Simulation summary

Calculations on the initial uptake of tricarbonyl(trimethylenemethane)ruthenium after the inhibitor N,N-dimethylaniline (100 Pa; a full layer wherever it stays) on bare Ru(0001) versus methylated amorphous SiO2 (a model of SiOCH), with 2.8 Si-CH3 and 1.4 OH per nm² (precursor at 10 Pa) with transition-state theory on r2SCAN+rVV10 (no better than guessing on published processes) (remark: this method missed its lab check on sticking probabilities; first steps on ideal surfaces, not a film's selectivity; one patch of a glass that a learned potential made; the slab may have a lower form; this approach missed its lab check on selectivity; uptake on Ru(0001) is rough; uptake on SiOCH may be too low) yield a log10 of the uptake rate on Ru(0001) over that on SiOCH (150 °C) of -1.7.